compound; space group; system; theory; remark; result
(10-10) Al3CuNb2 surface; P6_3/mmc; 13.3 Å thin film; DFT (LDA); doubtful: it includes the strain energy of another functional's geometry; specific surface energy 2.33 J/m^2
KGeNO; Pca21; (100) surface, 14.4 Å film; DFT (PBEsol); -; specific surface energy 0.87 J/m^2
SnPd4Mg5; P4/mmm; -; SevenNet-l3i5 (machine-learned potential); without LO-TO splitting; maximum zone-center phonon frequency (no LO-TO splitting) 262 cm-1
CaFe2SiP; I4mm; -; hybrid DFT (HSE06); -; calculated bandgap 0.00 eV
WC-type MoC; -; Pb_Mo defect, sublattice concentration 1/18; MS-B86bl; doubtful: it includes the strain energy of another functional's geometry; substitutional energy 7.18 eV
In3Ga2PSb4; R3m; Bi substituting for Sb (site 2 of 4), 1 in 16; DFT (r2SCAN); -; DOS within ~0.4 eV of EF 0.080 states/eV per atom
VW3Cr2B4; C2; neutral B vacancy (site 1 of 3), 30-atom cell; HSE12s; -; DOS within ~0.4 eV of EF 0.303 states/eV per atom
GaTi2C; R-3m; neutral C_i defect, 64 atoms/cell; DFT (r2SCAN); -; largest displacement magnitude among host-lattice atoms 0.184 Å